vacancy of Ba paired with a vacancy of O at the 180° domain wall on (100) in tetragonal BaTiO3, a and b fixed to the SrTiO3 lattice, charge state 0, defect pair at (0, 0, 0) and (-0.5, -0.5, 0) in the nonpolar parent cell, wall area 65 Å² per pair, wall kept planar during motion; r²SCAN+rVV10 (remark: not checked against measurements); ΔE‡ for motion of the undefected domain wall, same area of wall: 0.296 eV
H interstitial at the coincidence interface between tetragonal MoSi2(110) and Ta-terminated TaN(0001) (WC structure), A = 0.71 nm² per solute, coincidence lattice of 4:9 surface meshes, azimuthal rotation 0.1°, TaN strained by 2.8% and 2.5%; RPBE (remark: the same calculation in r2SCAN missed its lab check; an idealized interface, with no sites tried inside the TaN; the conductor would break within itself first); change in ideal work of separation per segregant atom, Rice-Wang thermodynamic model, segregant on the MoSi2 fracture surface (negative if embrittling): -0.40 eV
h-zirconium ruthenium phosphide; r2SCAN; a: 6.444 Å; length of lattice vector c: 3.810 Å [experiment: a = 6.459, c = 3.778 Å (Fe2P type, 298 K)]
adsorption system of TiF4 on hydroxylated TiO2(001) (anatase), 4.7 terminal OH nm^-2, associative (non-dissociative) adsorption at 0.78 nm⁻²; HSE06-D3//r²SCAN+rVV10 (remark: not checked against measurements; partly dissociated, with a bond stretched by over 18%; the real surface's reconstruction is left out); adsorption energy (negative if bound): -1.30 eV